DFT results

orthorhombic Nb12Al3Sn (space group No. 47), neutral vacancy on the niobium sublattice (VNb) (site 3 of 5), periodic cell with 32 atoms
functional: PBEsol
density of states within about 0.4 eV of the Fermi energy: 1.123 states/eV per atom

CrIr3 (space group Pm-3m), Ru substituting for Cr, 1 in 8
functional: PBEsol+DMFT
maximum long-time d-shell magnetic moment in the paramagnetic phase: 1.265 Bohr magnetons
maximum instantaneous local moment of a d shell: 2.367 Bohr magnetons

Ti2Pd3 (space group Cmcm), (010) surface, 9.4 Å film
functional: PET-OMat-S (machine-learned potential)
remark: doubtful
surface energy: 1.46 J/m²

tetragonal Zr3Pd2Al (space group No. 123)
functional: AM05
density of states within about 0.4 eV of the Fermi energy: 0.902 states/eV per atom

tetragonal Na2TlPS4 (space group No. 121)
functional: LDA
m_e*: 0.56 m0

tetragonal NbRh2Pt (space group No. 123)
functional: HSE12
density of states within about 0.4 eV of the Fermi energy: 0.437 states/eV per atom

orthorhombic HfRhAs (space group No. 62)
functional: PBEsol
Voigt–Reuss–Hill shear modulus: 91.06 GPa
isotropic Young's modulus in the Voigt–Reuss–Hill (VRH) scheme: 237.4 GPa
isotropic Poisson ratio (VRH): 0.304
longitudinal wave velocity of the polycrystalline aggregate: 5.101 km s⁻¹
speed of sound (shear waves, polycrystal): 2.708 km s⁻¹
elastic Debye temperature θ_D: 358.4 K

Ti3WRu4 (space group R-3m), neutral Ru vacancy (next to 7 Ti and 1 W), 32-atom cell
functional: r2SCAN
avg. 1NN radial relaxation around the defect (+ outward, − inward): -0.101 Å
maximum change in position of a host atom: 0.144 Å

cubic ordered Ta1.75Nb1.25Cr (space group No. 215)
functional: r²SCAN-L
density of states within about 0.4 eV of the Fermi energy: 1.269 states/eV per atom

orthorhombic MgZrO3 (magnesium zirconate) (space group No. 62)
functional: HSE06
theoretical density: 4.771 g/cm3
⟨d_NN⟩: 2.041 Å
a-axis lattice constant: 5.466 Å
lattice parameter b: 7.831 Å
c: 5.319 Å
average distance from Zr to its 6 nearest neighbors: 2.094 Å

monoclinic Bi2SbAs5Te6 (space group No. 6)
functional: HSE06
Bi3As5Te6–Sb3As5Te6 mixing energy (Pm endmembers as reference): -2.021 meV/atom

(010)-oriented monoclinic InAl2NAs2 surface (space group No. 8), t_film = 7.5 Å
functional: MS-PBEl
E_vac − E_CBM: 3.63 eV

(100)-oriented monoclinic Pb4CdTe5 surface (space group No. 12), t_film = 15.4 Å
functional: vdW-DF
E_vac − E_CBM: 3.77 eV

Ca5MgGa2 (space group Fmmm)
functional: TM
density of states within about 0.4 eV of the Fermi energy: 0.885 states/eV per atom

Pt5Zn (space group P4/mmm), Ga substituting for Pt (site 2 of 3), 1 in 20
functional: SG4
density of states within about 0.4 eV of the Fermi energy: 0.959 states/eV per atom

(11-20)-oriented hexagonal KHBr2 surface (space group No. 194), t_film = 5.1 Å
functional: HSE06
E_vac − E_CBM: 1.83 eV

monoclinic HfZr2TaSe8 (space group No. 12), neutral vacancy on the selenium sublattice (VSe) (site 1 of 4), pure-element reservoirs, 24-atom supercell
functional: r2SCAN
remark: doubtful: it includes the strain energy of another functional's geometry
formation enthalpy: 3.74 eV

(10-10)-oriented hexagonal MgScGa surface (space group No. 194), t_film = 12.3 Å
functional: HSE06
electron work function: 3.94 eV

(001)-oriented orthorhombic YFeAl4 surface (space group No. 51), t_film = 13.3 Å
functional: r2SCAN
⟨d_NN⟩: 2.518 Å
geometric slab thickness excluding atomic radii: 11.54 Å
shortest nearest-neighbor distance: 2.296 Å

PdAgSn2, (11-20)-oriented film, ca. 10 Å thick, outermost tin exchanged for bismuth
functional: HSE06
calculated band gap: 0.00 eV

monoclinic Mg3CdZn2Se6 (space group No. 8), neutral antisite cadmium on the zinc sublattice (CdZn) (site 2 of 2), periodic cell with 36 atoms
functional: DD-r²SCANH
calculated maximum gap around the Fermi energy: 3.264 eV
calculated energy gap between occupied and unoccupied states: 3.264 eV

triclinic ordered In0.25Ga1.25Al0.5NP (space group No. 1)
functional: MACE-MPA-0 (machine-learned potential)
atomic volume: 16.1 Å^3/atom

monoclinic IrSbAs (space group No. 14)
functional: TASK
calculated lowest direct band-gap energy E_dir: 1.115 eV

tetragonal YPtAg2 (space group No. 139), neutral vacancy on the silver sublattice (VAg), pure-element reservoirs, 36-atom supercell
functional: MACE-MPA-0 (machine-learned potential)
formation enthalpy: 0.74 eV